DFT results

According to r2SCAN+rVV10, TMA adsorbed on Cl-terminated Si(111) with one Cl per outermost Si atom (molecularly adsorbed at 0.87 per nm²) (remark: at best metastable, as a reacted form is lower in r2SCAN+rVV10) has a closest-contact distance between adsorbate Al and surface Cl atoms not bonded to each other of 3.60 Å.